First-principles data

## Al6As5P (R3), constrained to the Ga6PAs5 lattice
WC results
theoretical electronic band gap: 1.73 eV

## CdSeTe2Zn2 (P3m1)
HSE06 results
theoretical electronic band gap: 1.02 eV

## BiF4 (P1)
r2SCAN+D3(BJ) results
hole conductivity effective mass (directional harmonic mean): 1.211 m_e

## CoV7 (I4/mmm)
r²SCAN results
mean density of states in a window of roughly ±0.2 eV centred on E_F: 0.866 states/eV per atom
polycrystalline shear modulus in the Voigt-Reuss-Hill approximation: 61.84 GPa
Young's modulus (Voigt–Reuss–Hill average): 168.7 GPa
elastic stiffness constant C11: 283.2 GPa
elastic stiffness constant C12: 192.5 GPa
elastic stiffness constant C13: 147.2 GPa

## ordered Mg0.5Zn0.5PbTe2 (R3m)
r²SCAN results
electron effective mass m*: 0.67 m_e

## C18H16Cl2N4Pd (P-1)
DD-r2SCANH results
theoretical electronic band gap: 5.74 eV

## ordered W0.5Mo0.5Se1.5Te0.5 (P-3m1)
HSE06 results
theoretical direct band gap: 1.467 eV

## CaCu2S4Zr (I222), under an applied pressure of 3 GPa
r²SCAN results
V/N: 19.5 Å3/atom